DFT results

Q: What does transition-state theory on ωB97M-V//r2SCAN+rVV10 give for PH3 adsorbed on Si(110) at 1 ML H coverage (one H on every top-layer Si) (1.25 nm² periodic slab model) (remark: not checked against measurements)?
A: The log10(k_des/s⁻¹) for molecular desorption at 150 °C is 12.5, the log10(k_des/s⁻¹) for molecular desorption at 250 °C is 12.7, the log10(k_des/s⁻¹) for molecular desorption at 350 °C is 12.8 and the log10(k_des/s⁻¹) for molecular desorption at 450 °C is 12.9.

Q: What does RPBE ΔSCF on r2SCAN+rVV10 geometries give for an N atom (in C8H21N2Si; bonded to H, C and Si) of reacted SiH2(NHtBu)2 (split into C8H21N2Si (on Co and Si) and H (on Co and Si)) on bare CoSi2(111), ending in a Si-Co-Si trilayer (coverage 0.91 per nm²) (remark: not checked against measurements; other products may be lower)?
A: The core-level N 1s binding-energy shift (relative to N bonded to H, C and Si in gaseous SiH2(NHtBu)2, after adding the adsorbate-free surface's work function) is -0.58 eV.

Task: estimate the HSE06 ΔSCF on r2SCAN+rVV10 geometries result for an O atom (bonded to C and Al; accepting an H bond from O; one of 2 alike) of intact adsorbed Al(OMe)3 on α-cristobalite SiO₂(101) surface with 4.9 single silanol groups per nm² (surface coverage 0.61 nm⁻²) (remark: not checked against measurements).
Answer: core-level O 1s binding-energy shift (relative to O bonded to C and Al in gaseous Al(OMe)3) -0.53 eV

Q: What does HSE06-D3//r2SCAN+rVV10 give for GaMe3 adsorbed on Ge(100)-(2×1), with one H on each dimer atom (molecularly adsorbed at 0.78 per nm²) (remark: not checked against measurements; at best metastable, as a reacted form is lower in r2SCAN+rVV10)?
A: The E_ads (negative for stable adsorption) is -0.64 eV.

Q: What does LAK on r2SCAN geometries give for a Zn atom (bonded to 4 O at 1.92 to 2.26 Å) in amorphous InGaZnO4 (cooled at 270 K/ps) (defect-free, quenched sample 3) (remark: such values missed their lab check; a learned potential made the glass)?
A: The ⁶⁷Zn quadrupolar coupling constant C_Q is 33.2 MHz.

Q: What does RPBE//PBE0-D3(BJ) give for the gas-phase reaction cyclo[CH(SiI3)CHCHCHCH] → cyclo[CHCHCHCHCHI] + SiI2 (remark: not checked against measurements)?
A: The 298 K enthalpy of reaction is 209.3 kJ/mol.

Task: estimate the PBEsol on r2SCAN geometries result for ruthenium replacing rhodium at the intrinsic stacking fault on the (111) plane in Rh (Fm-3m) (remark: not checked against measurements).
Answer: E_seg at the site nearest the fault plane, negative for binding -0.048 eV

Q: What does optB88-vdW//rev-vdW-DF2 give for the reaction Mo(CH3)Cp2Cl* → MoCp2Cl* + CH3* on Mo(110) (remark: this method puts whole depositions too far uphill)?
A: The reaction energy with each species adsorbed separately is -0.36 eV.

Task: estimate the r2SCAN with HSE06 band edges result for a C-on-N substitution in β-Si₃N₄ (substitutional on Wyckoff letter c (multiplicity 2), silicon coordination number 3, mean neighbour distance 1.73 Å) (remark: the host's gap may be too narrow; this method missed its lab check).
Answer: (+/0) defect level above the top of the valence band 0.95 eV, (+/0) defect level below the bottom of the conduction band 4.82 eV, (0/-) defect level above the top of the valence band 2.64 eV and (0/-) defect level below the bottom of the conduction band 3.12 eV

Task: estimate the r2SCAN+rVV10 result for an inhibitor layer of iodoethane (bound by EtI + H* → C2H5* + HI) on amorphous Al2O3 with 7.2 OH per nm² (1.11 nm² cell) (remark: this method missed its lab check on layers' densities and losses; one patch of a glass that a learned potential made; the full layer is unfavourable at 200 °C and 100 Pa; the slab has a lower form).
Answer: maximum coverage before sites run out or added molecules gain over 0.6 eV less than the first 4.5 molecules per nm²

Q: What does r2SCAN on r2SCAN+rVV10 geometries give for an O atom (bonded to C and Si; accepting an H bond from O) of intact adsorbed Si(nPr)(OMe)3 on HfO₂(-111) (monoclinic, hydroxylated, 2.3 terminal OH nm⁻² + 2.3 bridging OH nm⁻²) (surface coverage 0.76 nm⁻²)?
A: The ground-state Bader charge of O is -1.38 e, the O Bader charge (core-hole state, incl. hole charge) is -0.79 e and the screening electrons gained by the adsorbate with the core hole (Bader count, which overstates charge transfer) is 0.17.

Q: What does HSE06 on r2SCAN geometries give for an O atom (bonded to 2 In, 1 Ga and 1 Zn; 3.05 Å from the defect) at interstitial H (charge -1; as H on metal; nearest metals In at 1.7 Å, Zn at 1.9 Å, Ga at 2.3 Å, Ga at 2.9 Å and In at 3.3 Å) in amorphous oxide with a metal composition of In:Ga:Zn = 1:3:2 (remark: such values missed their lab check; a learned potential made the glass; usually not the lowest form at this charge)?
A: The C_Q(¹⁷O) is 4.45 MHz.